{"formula": "breaking of the Si–N bond by aqueous H3PO4 plus H3O⁺ in a Si(OSiH3)(NH2)2-NHSiH3 cluster representing silicon oxynitride", "case": "3 additional explicit water molecules, 1 M preassociated etchant, associative pathway", "xc": "PBE0-D3(BJ)/SMD//B3LYP-D4", "remark": "this method missed its lab check; the change with temperature is unreliable; probably overstates the barrier, as another protonated group would leave first; ωB97M-V's Si-N barriers are far below those from measured etch rates", "log10 of the pseudo-first-order Eyring rate constant per bond in s⁻¹ at 80 °C and 1 mol/L preassociated etchant": 6.9, "log10 of the pseudo-first-order Eyring rate constant per bond in s⁻¹ at 160 °C and 1 mol/L preassociated etchant": 7.8}
{"formula": "SiH2I2 adsorbed on Si-terminated PtSi(011) (axes b < a < c) precovered with 3.8 CH3 per nm²", "case": "1.58 nm² surface supercell", "xc": "r2SCAN+rVV10//rev-vdW-DF2", "remark": "the same calculation in rev-vdW-DF2 missed its lab check on clean surfaces; it binds differently on the clean surface", "change in adsorbate binding energy from the clean surface (positive = weakened, negative = strengthened) [eV]": 0.03}
{"formula": "Co diffusion along the Σ19 (331)[1-10] symmetric tilt grain boundary in fcc Cu", "xc": "DFT (r2SCAN)", "remark": "this method missed its lab check", "energy of the segregated solute minus that at its most stable site in bulk Cu [eV]": -0.01}
{"formula": "wurtzite GaN", "case": "substitutional Ge impurity at the Ga site complexed with a substitutional Li impurity at the Ga site, charge +1, spin 1, about C1 symmetry, nucleus: Ga with 4 N at 1.92 to 1.95 Å, 3.88 Å from the atom with the most spin", "xc": "hybrid DFT (HSE06)", "⁶⁹Ga quadrupolar coupling constant CQ [MHz]": 13.6, "asymmetry parameter of the electric-field-gradient (EFG) tensor": 0.56, "Voronoi atomic spin population ρ [electrons]": -0.006, "spin-up minus spin-down s occupation in the atom's PAW sphere [electrons]": -0.006, "p-orbital spin population in the atom's PAW sphere [electrons]": -0.011, "Nd↑ − Nd↓ in the atom's PAW sphere [electrons]": 0.009}
{"formula": "zircon (O4SiZr)", "case": "substitutional W impurity at the Zr site", "xc": "r2SCAN with HSE06 band edges", "remark": "spin-orbit coupling matters here, and is left out; less sure for a partly filled d or f shell; the host's gap may be too narrow", "(2+/+) thermodynamic transition level above the valence band edge [eV]": 2.68, "(2+/+) thermodynamic transition level below the conduction band edge [eV]": 3.77, "(+/0) thermodynamic transition level above the valence band edge [eV]": 3.99, "(+/0) thermodynamic transition level below the conduction band edge [eV]": 2.46}
{"formula": "aq. HO2⁻ oxidation of Ge(SiH3)F2-SiH3 (Ge-Si bond, cluster model for SiGe)", "case": "stepwise oxidative pathway, 1 M etchant, 3 added explicit waters", "xc": "ωB97M-V/C-PCM//B3LYP-D4", "remark": "this method missed its lab check", "G(reactant complex) − G(separated reactants) at 25 °C [kJ mol⁻¹]": 1.7, "ΔG of the first intermediate (adduct) vs. separated reactants at 25 °C [kJ mol⁻¹]": -3.2, "Gibbs energy of the second transition state relative to the separated reactants (Si-O forms and Ge-O breaks, 25 °C) [kJ/mol]": 5.5, "Gibbs energy of the second intermediate relative to the separated reactants, with the bond intact, 25 °C [kJ mol⁻¹]": -13.8, "ΔG(INT3) vs. separated reactants, bond cleaved with no group replacing it, T = 25 °C [kJ mol⁻¹]": -63.7, "Gibbs energy of the fourth transition state relative to the separated reactants (Ge-O forms and O-O breaks, 25 °C) [kJ/mol]": -17.3}
{"formula": "gaseous FeCp(OH)", "case": "name: (cyclopentadienyl)(hydroxo)iron", "xc": "CCSD(T)//ωB97X-D3(BJ)", "remark": "not checked against measurements", "vertical ionisation energy (VIE) [eV]": 8.18}
{"formula": "(0001)-oriented α-Al2O3 with a bare surface", "case": "band of the antisymmetric Al-O stretch of O bonded to three Al and Hf (mixed with the symmetric Hf-O stretch of O bonded to three Al and Hf; Al-O stretch of O bonded to three Al and Hf; one mode per cell) at the reacting site after the step HfCl4 → HfCl3* + Cl*, 1.4 nm² supercell", "xc": "r2SCAN+rVV10", "remark": "such values missed their lab check in r2SCAN+rVV10; other bonds also changed, which the equation doesn't show; the product may have lower forms", "harmonic frequency ω [cm-1]": 799}
{"formula": "the aqueous conversion of [Mn(C5H7O2)(OH)(H2O)2] (distorted trigonal bipyramidal, sextet, ligand bound by 2 carbonyl O) to [Mn(C5H7O2)(OH)(H2O)] (tetrahedral, sextet, ligand bound by 2 carbonyl O)", "case": "balanced by liquid water; ligand, in any protonation state: acetylacetonate", "xc": "r2SCAN-D4/SMD//B3LYP-D4 with no outer waters", "remark": "not checked against measurements", "ΔG⦵ at 25 °C [kJ mol⁻¹]": 6.6}
{"formula": "elementary step H2O* ⟶ OH* + H* on a Rh(211) surface precovered with hexafluoroacetylacetonate at 1.7 nm⁻²", "case": "1.78 nm² cell, hfac: hexafluoroacetylacetonate", "xc": "harmonic transition-state theory on optB88-vdW//rev-vdW-DF2", "remark": "the same calculation in rev-vdW-DF2 missed its lab check on clean surfaces' barriers; the layer has a lower arrangement that the search missed; counts from the reactant's rearranged layer; the search may have missed a lower arrangement of the layer", "lg(k_rev/s⁻¹) at 300 °C, site-normalised, unit coverages": 3.0}
{"formula": "the reaction CH3OH* → CH3* + OH* on Ir(111) precovered with 1.9 (MeCp) per nm²", "case": "1.61 nm² cell", "xc": "harmonic transition-state theory on optB88-vdW//rev-vdW-DF2", "remark": "the same calculation in rev-vdW-DF2 missed its lab check on clean surfaces' barriers", "log10 of the rate constant of the forward reaction in s⁻¹ at 200 °C": -7.6, "log10 of the rate constant of the forward reaction in s⁻¹ at 300 °C": -4.3, "log10 of the rate constant of the forward reaction in s⁻¹ at 400 °C": -1.9, "lg(k_rev/s⁻¹) at 300 °C, site-normalised, unit coverages": -6.8, "log10 of the reactive sticking probability at 300 °C, assuming no blocking by the layer": -14.3}
{"formula": "CH3CHNCH3* → CH3CNCH3* + H* step on a θ-CuAl2(101) slab with mixed Al/Cu termination", "xc": "harmonic transition-state theory on RPBE//rev-vdW-DF2", "log10 of the rate constant of the forward reaction in s⁻¹ at 200 °C": 7.0, "log10 of the rate constant of the forward reaction in s⁻¹ at 300 °C": 8.2, "log10 of the rate constant of the forward reaction in s⁻¹ at 400 °C": 9.0, "lg(k_rev/s⁻¹) at 300 °C, site-normalised, unit coverages": 6.8, "log10 of the reactive sticking coefficient at 300 °C": -8.3}
{"formula": "Si(100)(2×1) with two F atoms per dimer (one on each Si)", "case": "etch step F2(g) → F (on a further Si) + F (on the site's neighbour Si and the site's own Si), with the surface's Si-Si (the named bond) parted (the first reaction of F2 near the Si-Si back bond of (*Si)2(*SiF)SiF; biaxially strained by -2%), 1.14 nm² supercell", "xc": "rev-vdW-DF2//r2SCAN+rVV10", "remark": "r2SCAN+rVV10 missed its lab check on barriers; another bond may react more easily", "activation barrier relative to the adsorbed reactants [eV]": -0.02, "transition-state energy relative to the separated reactants [eV]": -0.18, "activation energy of the reverse reaction [eV]": 5.32, "overall activation energy (maximum energy increase from any state to any subsequent state) [eV]": 0.00}
{"formula": "HfO4Zr", "sg": "Pc", "case": "substitutional La impurity at the Hf site complexed with a substitutional N impurity at the O site, polar orthorhombic phase, Hf and Zr in alternate (001) planes, charge +1, spin 1/2, on the O site with 2 Hf and 2 Zr at a mean 2.19 Å, about C1 symmetry, nucleus: N with 1 O at 1.36 Å, 1 Hf at 2.15 Å, 1 Zr at 2.15 Å and 1 La at 2.64 Å, part of the defect and with the most spin", "xc": "PBEsol on HSE06 geometries", "remark": "this charge is never the stable one", "isotropic ¹⁴N hfcc [MHz]": 14.0, "dipolar hyperfine coupling T of ¹⁴N (A∥ = A_iso + 2T) [MHz]": 30.5, "¹⁴N nuclear quadrupole coupling constant [MHz]": -5.73, "Voronoi atomic spin population ρ [electrons]": 0.587}
{"formula": "hexagonal La2O3", "case": "substitutional N impurity at the O site complexed with a substitutional Si impurity at the La site, q = -2 e, O site (CN = 6), C1 symmetry, approximately Cs", "xc": "DFT (r2SCAN)", "average distance between the defect Si atom and 2 neighboring O atoms [angstrom]": 1.759, "length of the defect's N-Si bond [angstrom]": 1.804, "total spin magnetic moment [μB]": 0}
{"formula": "SiH3SiH2 adsorbed on Si-terminated NiSi2(111) precovered with 15.6 Ni per nm²", "case": "1.15 nm² cell", "xc": "RPBE//rev-vdW-DF2", "remark": "the same calculation in rev-vdW-DF2 missed its lab check on clean surfaces", "ΔE_form (ref. SiH4(g) and H2(g)) [eV]": -1.46, "change in adsorbate binding energy from the clean surface (positive = weakened, negative = strengthened) [eV]": -1.31}